Simulation summary

Compound, Space group, System, Theory, Remark, Result
Ga4InP5, No. 160, -, DFT-PBEsol, -, harmonic mean of the directional hole effective masses 0.250 m₀
YCuPb, P63mc, "(10-10) surface, 3.9 Å film", DFT-HSE06, -, electron work function 3.9 eV
Zn2Ni6N, No. 225, -, DFT-HSE06, -, theoretical bandgap 0.0 eV
AlIn3As4, No. 121, "neutral point defect V(In) (site 1 of 2), 40-atom supercell", vdW-DF3-opt2, -, theoretical E_LUMO − E_HOMO 0.000 eV
MgBaAsF, No. 129, "point defect Ge(As), 1-in-8 replacement", DFT-r2SCAN, -, lattice constant a 4.387 Å; lattice parameter c 9.712 Å; average distance from the impurity site to the 4 nearest atoms 2.738 Å; relative variation of the volume per atom 0.642 %
Al, -, "(10-11) film, about 11 Å thick, with In for the outermost Al", DFT-HSE06, -, electron work function 3.9 eV
Sr3SiO5, P4/ncc, -, vdW-DF-cx, doubtful: it includes the strain energy of another functional's geometry, formation energy from the elements -3.3 eV atom⁻¹
Pd4Lu, No. 87, -, r²SCAN+SOC, -, D(E) averaged from about 0.4 eV below to about 0.4 eV above EF 0.423 states/eV per atom